Simulation summary

r²SCAN+rVV10 predicts that Mn3SeS2 [I4/mmm] has an electron effective mass m* of 1.49 m_0.

PBE, from the optical spectrum gives CaPdSb [Pnma, #62] (wavelength: 633, thickness: 10) a plasma frequency of the conduction electrons of 3.62 eV.

HSE06 gives Ra2HgWO6 [Fm-3m] a calculated direct band gap of 4.24 eV, a volumetric mass density of 10.00 g/cm^3 and an energy relative to competing phases of 73 meV per atom.

r²SCAN+rVV10 gives Ba2CaHg2 [P4/mbm, #127] a width of the hyperbolic energy window of 0.00 eV, a chroma √(a*² + b*²) of 16, a L* of 82, a red–green coordinate a* of -3, a CIELAB b* of 16 and a minimum plasma energy over polarizations of 2.59 eV.